r2SCAN+rVV10 predicts that the (10-110) surface of SnSb2Te4 (R-3m) (ending in Te over Sb) has a surface energy γ of 0.33 J/m².
r2SCAN gives a (210) slab of cubic NiPS (P213) (outermost layer S (out of PS), subsurface Ni, P (out of PS) and PS) a surface energy γ of 0.78 J/m².
r2SCAN predicts that a (100) slab of monoclinic CoP2 (P21/c) (outermost layer P, subsurface Co) has a surface energy γ of 1.40 J/m².
r2SCAN gives a (101) slab of tetragonal Ba3GaO5 (I4/mcm) (outermost layer half a layer of O, subsurface Ba) a surface energy γ of 0.55 J/m².
r2SCAN gives a (001) slab of triclinic CaBiO(PO4) (P-1) (outermost layer O, subsurface Bi) a surface energy γ of 0.92 J/m².
r2SCAN gives a (101) slab of tetragonal YCuOSe (P4/nmm) (outermost layer Y, subsurface CuO) a surface energy γ of 0.88 J/m².
r2SCAN gives the (10-2) surface of La2SiO5 (P21/c) (ending in O over O and O) a surface energy γ of 0.55 J/m².
r2SCAN gives the (0001) surface of Hf2Al4C5 (R-3m) (ending in Al over C) a surface energy γ of 1.17 J/m².